r²SCAN+U+rVV10 run on Tl2MnBr2Cl2 (C2/m, no. 12) finished: 6s-projected electron count per Tl site in the occupied bands = 1.9, occupied Tl 6s band center relative to the valence band maximum = -3.56 eV, 6p-projected electron count per Tl site in the occupied bands = 0.8, 3d-projected electron count per Mn site in the occupied bands = 5.2, occupied Mn 3d band center relative to the valence band maximum = -3.21 eV, 4p-projected electron count per Br site in the occupied bands = 5.5